{"compound": "Y5IrZn4", "space_group": "P4/mmm, no. 123", "system": "(110) facet, 9.9 Å film", "method": "r2SCAN+SOC", "vacuum work function [eV]": 3.48}
{"compound": "NbWO5", "space_group": "P4/nmm, no. 129", "method": "CHGNet 0.3.0 (machine-learned potential)", "elastic stiffness constant C11 [GPa]": -126.9, "elastic stiffness constant C12 [GPa]": -41.24, "elastic stiffness constant C13 [GPa]": -15.12, "elastic stiffness constant C33 [GPa]": 92.06, "elastic stiffness constant C44 [GPa]": 6.89, "largest normal-mode wavenumber at the simulation cell's Brillouin-zone center [cm-1]": 1022}